Pd (Fm-3m), +0.8% biaxial strain in the (110) plane
functional: LAK
density of states within about 0.2 eV of the Fermi energy: 2.349 states/eV per atom
average band velocity magnitude at EF: 2.570 10⁵ m/s
isotropically averaged Drude plasma energy: 6.491 eV
orientationally averaged ρλ figure of merit: 5.264 10⁻¹⁶ Ω m²
strain energy Es: 1.037 meV per atom
avg. in-plane stress (+ = tension): 1.258 GPa
measured: unstrained Pd (Fm-3m): plasma energy 5.5 eV

BiAg3Te4 (C2/m)
functional: GGA-PBEsol
density of states within about 0.2 eV of the Fermi energy: 0.385 states/eV per atom

Ga4InN3Sb2 (R3m)
functional: HSE06
density of states within about 0.2 eV of the Fermi energy: 0.229 states/eV per atom

RhIr2Fe (I-4m2), at 4 GPa
functional: vdW-DF2
density of states within about 0.2 eV of the Fermi energy: 0.977 states/eV per atom
average band velocity magnitude at EF: 3.328 10⁵ m/s
spin polarisation in the vicinity of the Fermi level: 4.62 %
maximum local spin moment: 2.951 Bohr magnetons

MoWSi2C4 (P3m1)
functional: WC
density of states within about 0.2 eV of the Fermi energy: 0.388 states/eV per atom

Sn2AuIrMg4 (P-6m2)
functional: MS-PBEl
density of states within about 0.2 eV of the Fermi energy: 0.254 states/eV per atom

Zr3TiP2Se4 (Pm)
functional: r²SCAN+D3(BJ)
remark: doubtful
density of states within about 0.2 eV of the Fermi energy: 0.385 states/eV per atom

WTa3CN3 (Pm)
functional: v2-sregTM
density of states within about 0.2 eV of the Fermi energy: 0.054 states/eV per atom

InCu2Zr (Pmmm)
functional: HISS
density of states within about 0.2 eV of the Fermi energy: 0.474 states/eV per atom
average band velocity magnitude at EF: 5.913 10⁵ m/s

Ru4WTa (Cmmm)
functional: HSE06
density of states within about 0.2 eV of the Fermi energy: 0.404 states/eV per atom

Zr2N2Te (P63/mmc), +2% biaxial strain in the (0001) plane
functional: HSE06
density of states within about 0.2 eV of the Fermi energy: 0.029 states/eV per atom
strain energy Es: 11.53 meV per atom
avg. in-plane stress (+ = tension): 5.386 GPa

NiFe2Mn (I4/mmm), +2% biaxial strain in the (001) plane
functional: LDA
remark: doubtful
density of states within about 0.2 eV of the Fermi energy: 1.207 states/eV per atom
average band velocity magnitude at EF: 2.236 10⁵ m/s
spin polarisation in the vicinity of the Fermi level: -26.66 %
maximum local spin moment: 1.818 Bohr magnetons

BiMgAg (F-43m), at 3 GPa
functional: vdW-DF3-opt1
density of states within about 0.2 eV of the Fermi energy: 0.201 states/eV per atom
average band velocity magnitude at EF: 8.599 10⁵ m/s

AlGaZn2Sc (Imm2)
functional: PBEsol+SOC
density of states within about 0.2 eV of the Fermi energy: 0.245 states/eV per atom

SnCdGe2P4 (I-4)
functional: TPSS
density of states within about 0.2 eV of the Fermi energy: 0.311 states/eV per atom

HfCaSb2 (R3m), on the lattice of CaTiSb2
functional: HSE12
density of states within about 0.2 eV of the Fermi energy: 0.173 states/eV per atom
average band velocity magnitude at EF: 6.496 10⁵ m/s

NiRhNb6 (Pm-3)
functional: r²SCAN
density of states within about 0.2 eV of the Fermi energy: 0.760 states/eV per atom

PtW (Pmma)
functional: HSE06
density of states within about 0.2 eV of the Fermi energy: 0.399 states/eV per atom
average band velocity magnitude at EF: 5.683 10⁵ m/s
G_Hill: 171.8 GPa
VRH Young's modulus: 439.5 GPa
Poisson's ratio (Hill): 0.280
longitudinal wave speed cL in a polycrystal: 5.191 km s⁻¹

Mo2CoB2 (Immm), +1% biaxial strain in the (001) plane, other dimensions held
functional: HISS
density of states within about 0.2 eV of the Fermi energy: 0.385 states/eV per atom
strain energy Es: 5.238 meV per atom
avg. in-plane stress (+ = tension): 8.368 GPa

TaHf3C4 (Pmmm)
functional: LDA
density of states within about 0.2 eV of the Fermi energy: 0.201 states/eV per atom

PtFrF6 (R-3m), +2% biaxial strain in the (0001) plane
functional: r²SCAN
density of states within about 0.2 eV of the Fermi energy: 1.722 states/eV per atom
strain energy Es: 1.047 meV per atom
avg. in-plane stress (+ = tension): 0.326 GPa

antiperovskite ZnNi3C, -0.8% biaxial strain in the (001) plane
functional: HSE06
density of states within about 0.2 eV of the Fermi energy: 0.586 states/eV per atom
strain energy Es: 1.756 meV per atom
avg. in-plane stress (+ = tension): -3.226 GPa

Ru5Al2 (R-3m), on the lattice of Fe5Al2
functional: LDA
density of states within about 0.2 eV of the Fermi energy: 1.078 states/eV per atom
spin polarisation in the vicinity of the Fermi level: 7.08 %
maximum local spin moment: 0.483 Bohr magnetons

BiScS (P4/nmm)
functional: GGA-PBEsol
density of states within about 0.2 eV of the Fermi energy: 0.133 states/eV per atom

MgCa3 (P-6m2)
functional: BEEF-vdW
density of states within about 0.2 eV of the Fermi energy: 1.276 states/eV per atom

Ti3Ni2Ga (P4/mmm), on the lattice of Sc3Ni2Ga
functional: HISS
density of states within about 0.2 eV of the Fermi energy: 0.371 states/eV per atom
spin polarisation in the vicinity of the Fermi level: 20.28 %
maximum local spin moment: 1.202 Bohr magnetons

HfTiSe2Te2 (Pm), +1.5% biaxial strain in the (100) plane
functional: r²SCAN+D3(BJ)
density of states within about 0.2 eV of the Fermi energy: 0.277 states/eV per atom
strain energy Es: 4.105 meV per atom
avg. in-plane stress (+ = tension): 1.667 GPa

CuGeAsTe (R3m)
functional: HSE06
density of states within about 0.2 eV of the Fermi energy: 0.174 states/eV per atom
average band velocity magnitude at EF: 4.483 10⁵ m/s

BaReN3 (Cmcm), on the lattice of BaMnN3
functional: r²SCAN+rVV10
density of states within about 0.2 eV of the Fermi energy: 0.271 states/eV per atom

hexagonal InNi3, -2.4% uniaxial strain along [1-100]
functional: GGA-PBEsol
density of states within about 0.2 eV of the Fermi energy: 1.128 states/eV per atom
spin polarisation in the vicinity of the Fermi level: -37.58 %
maximum local spin moment: 0.191 Bohr magnetons
strain energy Es: 3.889 meV per atom
uniaxial stress (+ tensile, − compressive): -4.100 GPa

WTaSe2Te2 (P3m1)
functional: r²SCAN
density of states within about 0.2 eV of the Fermi energy: 0.474 states/eV per atom

BiInRb2 (Cmcm), on the lattice of Rb2AuBi
functional: GGA-PBEsol
density of states within about 0.2 eV of the Fermi energy: 0.961 states/eV per atom